Calculated properties

[DFT (r2SCAN)] rhombohedral Sr3Pd8Bi (#160): interband imaginary permittivity ε″ at 3 eV = 13, interband imaginary permittivity ε″ at 5 eV = 6.0
[DFT (r2SCAN)] hexagonal CaPdTe (#186): interband imaginary permittivity ε″ at 3 eV = 13, interband imaginary permittivity ε″ at 5 eV = 5.6
[DFT (r2SCAN)] monoclinic SrCu3P2 (#12): interband imaginary permittivity ε″ at 0.5 eV = 20, interband imaginary permittivity ε″ at 0.75 eV = 14, interband imaginary permittivity ε″ at 1 eV = 14, interband imaginary permittivity ε″ at 1.25 eV = 12, interband imaginary permittivity ε″ at 1.5 eV = 13, interband imaginary permittivity ε″ at 2 eV = 12
[DFT (r2SCAN)] Zr6AgZn5 (Immm): interband imaginary permittivity ε″ at 3 eV = 15, interband imaginary permittivity ε″ at 5 eV = 6.2